InAl7N8 (space group Cm), Mg on Al's site, an ordered alloy, on the 2a site with 4 N neighbours at a mean 1.91 Å by DD-RSH-CAM → minimum Mg–N interatomic distance in charge state +1 2.00 Å, off-center displacement of Mg (charge state +1) 0.09 Å